First-principles data

| Compound | Space group | Method | Result |
|---|---|---|---|
| HgBeO2 | #4 | r2SCAN+rVV10 | volume 11.9 Å³/atom |
| MgAl2Se4 | #82 | HSE06 | calculated band gap 3.79 eV |